{"compound": "HgTeCl", "space_group": "P-1", "method": "GW (G0W0@r2SCAN)", "calculated lowest direct band-gap energy E_dir [eV]": 1.763}
{"compound": "SiO₂", "space_group": "#9", "system": "Sb substitutional on Si (site 2 of 2), 1 out of 12", "method": "r²SCAN", "net spin magnetic moment per cell [Bohr magnetons]": 1, "max. atomic spin moment ms [Bohr magnetons]": 0.206}
{"compound": "anticotunnite Mg₂Si", "system": "As substitutional on Si, 1 out of 16", "method": "r²SCAN", "near-Fermi-level density of states (DOS, window half-width ≈ 0.4 eV) [states/eV per atom]": 0.147}
{"compound": "Fe₂CoNi", "space_group": "#47", "method": "EAM (force field)", "isotropic shear modulus μ (Hill approximation) [GPa]": 46.18, "Hill-averaged Young's modulus [GPa]": 124.9, "νH": 0.352, "polycrystalline longitudinal sound velocity [km/s]": 4.911, "shear sound speed (polycrystalline) [km/s]": 2.349, "elastic-constant Debye temperature TD [K]": 349.7}
{"compound": "IrNiAg₅", "space_group": "#8", "method": "GGA-PBEsol", "near-Fermi-level density of states (DOS, window half-width ≈ 0.4 eV) [states/eV per atom]": 0.800}
{"compound": "NbMoCo₄", "space_group": "#166", "system": "neutral vacancy on the Co sublattice (site 1 of 3), relative to the pure elements, supercell of 36 atoms", "method": "r²SCAN", "remark": "doubtful", "formation enthalpy [eV]": 1.94}
{"compound": "(10-10)-oriented PbSe surface", "space_group": "#194", "system": "film 14.6 angstroms in thickness", "method": "r2SCAN+rVV10", "ionization energy [eV]": 4.71}
{"compound": "CsAcSSe", "space_group": "R3m", "system": "(11-20) surface, 8.9 Å film", "method": "sX-LDA", "electron affinity [eV]": 1.96}